According to PBE+D3, MgCd2Zn2Te5(010) surface (space group Imm2) (film thickness 6.7 Å) has an ionization energy of 5.1 eV.

At the r²SCAN level, the (010) surface of orthorhombic NiGe (space group Pnma) (3.5 Å film) shows a near-Fermi-level density of states (DOS, window half-width ≈ 0.2 eV) of 0.740 states/eV per atom.